DFT results

Within DFT (PBEsol), a neutral Si-on-Ti antisite (site 1 of 3) in Ti3SiO8 (space group Pm) (24-atom cell) is found to have a calculated max. energy gap near EF of 3.007 eV and a calculated electronic gap between occupied and empty levels of 3.007 eV.
Within HSE06 hybrid DFT, YScSe2 (10-10) (space group No. 164) (film 9.9 angstroms in thickness) is found to have a work function φ of 3.36 eV.
Sc3GaO (space group No. 63) was studied in MACE-MPA-0 (machine-learned potential), where its E_f equals -1.56 eV atom⁻¹.
Within vdW-DF3-opt1, ordered Sr0.5Ca0.5O2 (space group No. 12) is found to have a conduction-band effective mass of 0.70 m0.